- AgAuSn (space group F-43m): r²SCAN-L ΔE_f -0.03 eV/atom
- Ge2 Mo2 Nb1 Zr1 (space group P4mm): TM ΔE_f -0.50 eV/atom
- Al2 B1 (space group P-3m1): OFR2 ΔE_f 0.03 eV/atom
- Pt1 Rh1 (space group P4/mmm): rVV10 ΔE_f -0.01 eV/atom